First-principles data

SevenNet-l3i5 (machine-learned potential) run on V5Al2C3 [R-3m] (remark: without LO-TO splitting) finished: top optical phonon = 641 cm⁻¹
PET-OMAD-S (machine-learned potential) run on tetragonal GaTlCs2Cl6 [P4/mmm] (remark: without LO-TO splitting) finished: top optical phonon = 248 cm⁻¹